Computed values

Compound	Space group	System	Theory	Remark	Result
ZnCl2* → ZnCl* + Cl* on Ru(0001) precovered with 15.7 Zn/nm²	-	simulation cell of 1.02 nm² in the surface plane	RPBE//rev-vdW-DF2	this method puts whole depositions too far uphill	reaction energy with each species adsorbed separately -0.07 eV
individual Bi atom on an uncovered TiC(100) substrate	-	prior to any reaction with the substrate	r²SCAN+rVV10	this method missed its lab check	adatom adsorption energy vs. free atom, sign chosen so that positive means bound 2.27 eV
amorphous oxide of In and Zn in the atomic ratio 1:5	-	O atom (bonded to 4 Zn; 3.93 Å from the defect) at interstitial H (charge -1; as a hydroxyl; nearest metals Zn at 2.5 Å, Zn at 2.6 Å, Zn at 2.6 Å, Zn at 2.7 Å and In at 2.7 Å)	r2SCAN meta-GGA	such values missed their lab check; a learned potential made the glass; it may ionize in a larger cell; metals trap two of the electrons, and in HSE06 such forms are almost never as stable as charge +1; includes a lasting rearrangement of the glass; the sign means little, as η is near 1	C_Q(¹⁷O) 2.96 MHz; EFG asymmetry parameter η 0.93
In–O bond scission in InCl2(H2O)-OIn(OH)2(H2O), a molecular model of In2O3, via acidic hydrolysis with H3O⁺ in water	-	1 M etchant, +3 explicit H2O, hydrolytic cleavage	B3LYP-D4/C-PCM	this method missed its lab check; the metal has fewer neighbors than in many solids, so may react far more easily than its film; the metal may hold too few waters; ωB97M-V's barriers on metals are below measured ones; forms with a further bridge, which can be much lower, were left out	Gibbs free energy rise ΔG (25 °C, between the two barrier-defining points of ωB97M-V) 33.9 kJ mol⁻¹
wet chemical oxidation of the In-Sb bond in InSb (cluster model InCl2(H2O)-SbH2) by aqueous H2O2	-	3 further explicit waters, etchant at 1 mol/L, a second alternative to the lowest path found, multistep oxidation	ωB97M-V/SMD//B3LYP-D4	this method missed its lab check; rough, as a constrained structure stands in for a saddle; a closed shell was kept, though an open one is lower; probably too high, as this functional overestimates saddles with a long O-O bond; the metal has fewer neighbors than in many solids, so may react far more easily than its film; the metal may hold too few waters; ωB97M-V's barriers on metals are below measured ones	Δ‡G at 25 °C (greatest increase from the reactants or any preceding local minimum) 128.8 kJ mol⁻¹
hafnium orthosilicate	I41/amd, #141	phosphorus–titanium defect pair (P(Si)–Ti(Hf)), charge 0, spin 1/2, about C2v symmetry, nucleus: O with 1 Si at 1.63 Å, 1 Ti at 2.09 Å and 1 Hf at 2.21 Å, 2.09 Å from the atom with the most spin, mean of 2 alike	r²SCAN on HSE06 geometries	in a test radical the isotropic part was over 25% off the all-electron value	¹⁷O Fermi contact term 2.46 MHz; ¹⁷O anisotropic hfi parameter (A∥ − a)/2 -1.22 MHz
carbon	Fd-3m, #227	substitutional sulfur atom (S(C)), M_tot = 1 μ_B at q = +1, M_tot = 0 μ_B at q = 0	HISS	such values missed their lab check	vertical luminescence energy for conduction-band electron capture, initial defect charge +1 1.07 eV; E_abs for electron photoemission to the conduction band from q = 0 (vertical) 2.33 eV; vertical emission energy for radiative hole capture at charge state 0 3.69 eV; vertical photoionisation energy for hole release from charge state +1 4.95 eV
baddeleyite (zirconium oxide)	-	beryllium on the zirconium site (Be(Zr)), total magnetic moment 0 μB for q = 0 and 1 μB for q = -1, metastable configuration at q = 0	HSE06 hybrid DFT	it has rearranged away from the named sites; the same atoms are lower as another defect; one charge is never the lowest (negative U); such values missed their lab check	1D effective phonon energy ħΩ, charge 0, 0/-1 CCD 60 meV; 1D effective phonon energy ħΩ, charge -1, 0/-1 CCD 39 meV